Simulation summary

1. Li2S(010) surface in Pnma, 5.6 Å film: HSE ionization energy 5.84 eV
2. Pt7Cu5 in Pmm2, V_Pt[0] center (site 5 of 5), 36-atom cell: HSE density of states within about 0.4 eV of the Fermi level 0.452 states/eV per atom
3. SnGeZrF8 in Cm: r²SCAN0 theoretical band gap 6.41 eV
4. YNiGe in Pnma: HSE12 density of states within about 0.4 eV of the Fermi level 0.378 states/eV per atom
5. Pb2Sn4S3Se3 in P3m1, S_Sn[0] center (site 4 of 4), 36-atom cell, from the pure elements: WC (remark: doubtful: it includes the strain energy of another functional's geometry) defect formation energy 2.14 eV
6. ZrAsS in Immm: GGA-PBEsol volume 18.6 Å³/atom
7. IrCu in C2/m: r²SCAN+SOC density of states within about 0.2 eV of the Fermi level 0.988 states/eV per atom
8. CoNi2Zn(100) surface in I4/mmm, 7.1 Å film: HSE12 (remark: doubtful: the cells may be in different spin or electronic states, so their differences needn't come from the stated change) work function 4.24 eV
9. TiMoGe4 in C2/m, Sc_Ti center, 1 in 6: GGA-PBEsol substitution energy 0.26 eV
10. MgCu2GeO4 in I-4: GGA-PBEsol theoretical band gap 0.00 eV
11. Ru5NiIr5Co in Imm2: r²SCAN mean distance from Ni to its 12 nearest neighbours 2.659 Å
12. Ti4In2C in I41/amd, (001) surface, 19.1 Å film: r²SCAN+rVV10 surface energy 1.40 J/m2